First-principles data

BaBi2O4 [C2/m] was studied in hybrid DFT (HSE06), where its calculated band gap equals 3.72 eV.